* Al2In2PAs3 (space group P-4m2, no. 115), biaxially strained by +2% in the (110) plane, cell otherwise fixed: PET-MAD-S 1.6+D3(BJ) (machine-learned potential) softest optical mode frequency at q = 0 (negative if unstable) 61.63 cm-1